Simulation summary

According to r²SCAN+rVV10, K3Y2ScS6 (C2/m, no. 12) has a mean Bader effective charge QB of K of 0.80 e, a mean Bader effective charge QB of Y of 2.03 e, a mean Bader effective charge QB of Sc of 1.91 e and a mean Bader effective charge QB of S of -1.39 e.

According to r²SCAN, Ru2AlGe (P4/mmm, no. 123) has a mean Bader effective charge QB of Ru of -1.22 e, a mean Bader effective charge QB of Al of 2.14 e and a mean Bader effective charge QB of Ge of 0.31 e.

At the r²SCAN level, TiMo6 (R-3m) shows a mean Bader effective charge QB of Ti of 1.21 e and a mean Bader effective charge QB of Mo of -0.20 e.

At the r²SCAN+rVV10 level, In3SnBr5 (P212121) shows a mean Bader effective charge QB of In of 0.73 e, a mean Bader effective charge QB of Sn of 1.17 e and a mean Bader effective charge QB of Br of -0.67 e.

At the r²SCAN level, YRh3P2 (C2/m) shows a mean Bader effective charge QB of Y of 1.81 e, a mean Bader effective charge QB of Rh of -0.33 e and a mean Bader effective charge QB of P of -0.41 e.

At the r²SCAN level, ScCoCuAl (F-43m) shows a mean Bader effective charge QB of Sc of 1.48 e, a mean Bader effective charge QB of Co of -1.23 e, a mean Bader effective charge QB of Cu of -1.22 e and a mean Bader effective charge QB of Al of 0.98 e.

According to r²SCAN, Sr2MgPtO6 (Fm-3m, no. 225) has a mean Bader effective charge QB of Sr of 1.64 e, a mean Bader effective charge QB of Mg of 1.77 e, a mean Bader effective charge QB of Pt of 1.99 e and a mean Bader effective charge QB of O of -1.17 e.

According to r²SCAN, SrLaSn2 (Pmc21, no. 26) has a mean Bader effective charge QB of Sr of 1.31 e, a mean Bader effective charge QB of La of 1.29 e and a mean Bader effective charge QB of Sn of -1.30 e.

At the r²SCAN level, La3Pd2Si2N3 (I4/mmm) shows a mean Bader effective charge QB of La of 1.75 e, a mean Bader effective charge QB of Pd of -0.79 e, a mean Bader effective charge QB of Si of 1.19 e and a mean Bader effective charge QB of N of -2.01 e.

According to r²SCAN, Cs3Au2F (Cmcm) has a mean Bader effective charge QB of Cs of 0.82 e, a mean Bader effective charge QB of Au of -0.78 e and a mean Bader effective charge QB of F of -0.88 e.

At the r²SCAN+rVV10 level, KAgBeCl4 (P21/m, no. 11) shows a mean Bader effective charge QB of K of 0.87 e, a mean Bader effective charge QB of Ag of 0.64 e, a mean Bader effective charge QB of Be of 1.72 e and a mean Bader effective charge QB of Cl of -0.81 e.

At the r²SCAN level, Y4Au2Zn (R-3m, no. 166) shows a mean Bader effective charge QB of Y of 1.58 e, a mean Bader effective charge QB of Au of -2.59 e and a mean Bader effective charge QB of Zn of -1.12 e.

At the r²SCAN level, ThBeSn (P63/mmc, no. 194) shows a mean Bader effective charge QB of Th of 1.51 e, a mean Bader effective charge QB of Be of 0.90 e and a mean Bader effective charge QB of Sn of -2.41 e.

At the r²SCAN+rVV10 level, Ba2GdInSe5 (Cmc21, no. 36) shows a mean Bader effective charge QB of Ba of 1.46 e, a mean Bader effective charge QB of Gd of 1.85 e, a mean Bader effective charge QB of In of 1.09 e and a mean Bader effective charge QB of Se of -1.17 e.

At the r²SCAN level, SrCaAgZn (Amm2) shows a mean Bader effective charge QB of Sr of 1.27 e, a mean Bader effective charge QB of Ca of 1.30 e, a mean Bader effective charge QB of Ag of -1.43 e and a mean Bader effective charge QB of Zn of -1.14 e.

At the r²SCAN level, K2Cu3US5 (Cmcm, no. 63) shows a mean Bader effective charge QB of K of 0.83 e, a mean Bader effective charge QB of Cu of 0.50 e, a mean Bader effective charge QB of U of 2.09 e and a mean Bader effective charge QB of S of -1.05 e.

At the r²SCAN level, BaAg3Ga2 (C2/m) shows a mean Bader effective charge QB of Ba of 1.24 e, a mean Bader effective charge QB of Ag of -0.32 e and a mean Bader effective charge QB of Ga of -0.14 e.

According to r²SCAN, rhodium silicide (RhSi) (Pnma, no. 62) has a mean Bader effective charge QB of Rh of -0.80 e and a mean Bader effective charge QB of Si of 0.80 e.

At the r²SCAN level, VCu3Au4 (Pmma, no. 51) shows a mean Bader effective charge QB of V of 1.23 e, a mean Bader effective charge QB of Cu of 0.30 e and a mean Bader effective charge QB of Au of -0.53 e.

According to r²SCAN, Hf6NiGa2 (P-62m, no. 189) has a mean Bader effective charge QB of Hf of 0.88 e, a mean Bader effective charge QB of Ni of -2.08 e and a mean Bader effective charge QB of Ga of -1.59 e.

According to r²SCAN, Zr4Ti2Ga3C3 (C2/c, no. 15) has a mean Bader effective charge QB of Zr of 1.66 e, a mean Bader effective charge QB of Ti of 1.51 e, a mean Bader effective charge QB of Ga of -1.07 e and a mean Bader effective charge QB of C of -2.15 e.

According to r²SCAN, Ca6Cu2Zn (Immm, no. 71) has a mean Bader effective charge QB of Cu of -1.84 e and a mean Bader effective charge QB of Zn of -2.31 e.

According to r²SCAN+U, CrTa2O5N (Cm) has a mean Bader effective charge QB of Cr of 1.89 e, a mean Bader effective charge QB of Ta of 2.96 e, a mean Bader effective charge QB of O of -1.27 e and a mean Bader effective charge QB of N of -1.49 e.

According to r²SCAN, Nb2RhPt (P4/mmm, no. 123) has a mean Bader effective charge QB of Nb of 1.09 e, a mean Bader effective charge QB of Rh of -0.81 e and a mean Bader effective charge QB of Pt of -1.37 e.

At the r²SCAN+rVV10 level, KHfCl14 (P1, no. 1) shows a mean Bader effective charge QB of K of 0.88 e, a mean Bader effective charge QB of Hf of 2.45 e and a mean Bader effective charge QB of Cl of -0.24 e.

At the r²SCAN+rVV10 level, C16H14MnN3O4 (P-1, no. 2) shows a mean Bader effective charge QB of N of -1.31 e, a mean Bader effective charge QB of H of 0.09 e, a mean Bader effective charge QB of Mn of 1.29 e, a mean Bader effective charge QB of C of 0.39 e and a mean Bader effective charge QB of O of -1.22 e.

At the r²SCAN level, HfCrAl5 (P4/mmm, no. 123) shows a mean Bader effective charge QB of Hf of 0.97 e, a mean Bader effective charge QB of Cr of -1.29 e and a mean Bader effective charge QB of Al of 0.06 e.

At the r²SCAN level, Mg5Pd2AuIn2 (P4/mbm, no. 127) shows a mean Bader effective charge QB of Mg of 1.54 e, a mean Bader effective charge QB of Pd of -2.09 e, a mean Bader effective charge QB of Au of -2.50 e and a mean Bader effective charge QB of In of -0.50 e.

At the r²SCAN level, Ti3Rh4In (R-3m, no. 166) shows a mean Bader effective charge QB of Ti of 1.51 e, a mean Bader effective charge QB of Rh of -1.20 e and a mean Bader effective charge QB of In of 0.27 e.

According to r²SCAN, LaY2InC (P4/mmm) has a mean Bader effective charge QB of La of 1.36 e, a mean Bader effective charge QB of Y of 1.58 e, a mean Bader effective charge QB of In of -2.24 e and a mean Bader effective charge QB of C of -2.28 e.

At the r²SCAN level, TlCr2V3S8 (Cm) shows a mean Bader effective charge QB of Tl of 0.71 e, a mean Bader effective charge QB of Cr of 1.38 e, a mean Bader effective charge QB of V of 1.51 e and a mean Bader effective charge QB of S of -1.00 e.

At the r²SCAN level, Ti2Cr4Ge3C3 (C2/c, no. 15) shows a mean Bader effective charge QB of Ti of 1.57 e, a mean Bader effective charge QB of Cr of 1.05 e, a mean Bader effective charge QB of Ge of -0.75 e and a mean Bader effective charge QB of C of -1.69 e.